Computed values

Crystal	Space group	Case	Functional	Remark	Result
wurtzite aluminium nitride	-	N vacancy, total magnetic moment 0 μB for q = -1 and 1 μB for q = -2	HISS	the spin is unsure; a lower electronic state was found; such values missed their lab check	vertical photoionization energy (electron release from charge -2) 1.74 eV; vertical emission energy if radiative (hole capture at charge -2) 4.88 eV
alpha-quartz silicon(IV) oxide	-	interstitial K atom, total magnetic moment 0 μB for q = +1 and 1 μB for q = 0	DD-r²SCAN	one charge is never the lowest (negative U); such values missed their lab check	vertical photoionization energy (electron release from charge 0) 4.85 eV; vertical emission energy if radiative (hole capture at charge 0) 5.73 eV
InGaZnO4 (indium gallium zinc oxide)	P2/m, monoclinic	substitutional P on the O site, ordered-cation cell, O site, neighbours 2 Ga + 2 Zn, d_avg = 2.03 Å, M = 0 μB (q = +1), M = 1 μB (q = 0), metastable at q = +1	r2SCAN	one charge is never the lowest (negative U); such energies were too low in their lab check	vertical photoionization energy (electron release from charge 0) 1.65 eV; vertical emission energy if radiative (hole capture at charge 0) 0.15 eV
monoclinic hafnium(IV) oxide	P2_1/c, monoclinic	substitutional Li on the Hf site, total magnetic moment 3 μB for q = +2 and 2 μB for q = +1	r2SCAN	the same atoms are lower as another defect; the spin is unsure; one charge would lose its carrier to a band; depends on the cell's size; the host also self-traps holes; such energies were too low in their lab check	vertical photoionization energy (hole release from charge +2) 0.19 eV
monoclinic zirconium(IV) oxide	-	substitutional Ge on the Zr site, total magnetic moment 0 μB for q = 0 and 1 μB for q = -1	HSE06	one charge is never the lowest (negative U); such energies were too low in their lab check	vertical photoionization energy (electron release from charge -1) 3.21 eV
ordered Hf0.5Zr0.5O2	Pc, monoclinic	substitutional Co on the Hf site, net spin moment: 4 μB for charge +1, 5 μB for charge 0, metastable defect configuration for charge +1	r2SCAN	the same atoms are lower as another defect; may be a broken-symmetry spin state; a lower electronic state was found; the spin is unsure; the host also self-traps holes; such energies were too low in their lab check	vertical photoionization energy (hole release from charge +1) 1.17 eV
β-Si3N4	P63/m	Rh on Si's site, net spin 1 μB at charge -4 and 0 μB at charge -5	HISS	an unsure charge correction; such values missed their lab check	vertical photoionization energy (electron release from charge -5) 1.25 eV; vertical emission energy if radiative (hole capture at charge -5) 5.38 eV
hafnon (hafnium(IV) silicate)	-	substitutional P on the Si site, total magnetic moment 0 μB for q = +1 and 1 μB for q = 0	HSE06	one charge is never the lowest (negative U); such energies were too low in their lab check	vertical photoionization energy (electron release from charge 0) 3.71 eV; vertical emission energy if radiative (hole capture at charge 0) 3.53 eV